Relaxed structures from a DFT study of an SnS-type monolayer of GeSe; at -2% strain along the zigzag axis with the other axis held

They can include metastable forms, forms that only their symmetry keeps from distorting, and reference structures, such as a clean host or a free molecule. Many lattices were held, and may come from another functional.

A free-standing sheet (2 Ge and 2 Se atoms), relaxed in r2SCAN+rVV10:
4
Lattice="4.6158 0 0 0 3.6969 0 0 0 17" pbc="T T F"
Se 1.326 0 6.895
Ge 2.729 1.848 7.975
Ge 4.614 0 9.025
Se 1.401 1.848 10.105

A free-standing sheet (2 Ge and 2 Se atoms), relaxed in r2SCAN:
4
Lattice="4.7529 0 0 0 3.6779 0 0 0 17" pbc="T T F"
Se 1.369 0 6.901
Ge 2.787 1.839 7.975
Ge 0.021 0 9.025
Se 1.439 1.839 10.099

A free-standing sheet (2 Ge and 2 Se atoms), relaxed in PBEsol:
4
Lattice="4.0706 0 0 0 3.8644 0 0 0 17" pbc="T T F"
Se 1.127 0 6.854
Ge 2.463 1.932 7.901
Ge 4.013 0 9.099
Se 1.278 1.932 10.146

A free-standing sheet (2 Ge and 2 Se atoms), relaxed in LDA:
4
Lattice="4.0258 0 0 0 3.8344 0 0 0 17" pbc="T T F"
Se 1.105 0 6.868
Ge 2.446 1.917 7.891
Ge 3.959 0 9.109
Se 1.274 1.917 10.132
